Computed values

DFT (PBEsol) run on monoclinic K₂SrCd₂S₄ (space group #12) finished: ΔH_f = -1.18 eV atom⁻¹